First-principles data

According to r2SCAN+rVV10, a free-standing (110) film of 4 cation layers cut from non-polar orthorhombic (Pbcn) ZrO2 (indexed on a 5.0 × 5.6 × 5.2 Å cell, with 3 H2O taken up on each face per 39 Å² cell) (remark: not checked against measurements; the Pbcn crystal isn't quite a minimum; it may have no barrier to the lower form; only metastable) has an effective coordination number in cation layer 1 from the surface, averaged over both faces of 5.8 and an effective coordination number in cation layer 2 from the surface, averaged over both faces of 6.1. According to r2SCAN+rVV10, a Pca2_1 HfO2 (010) slab in vacuum (6 cation layers) (bare slab, polar direction along c) (remark: not checked against measurements) has an effective coordination number in cation layer 1 from the surface, averaged over both faces of 5.4, an effective coordination number in cation layer 2 from the surface, averaged over both faces of 6.8 and an effective coordination number in cation layer 3 from the surface, averaged over both faces of 6.9.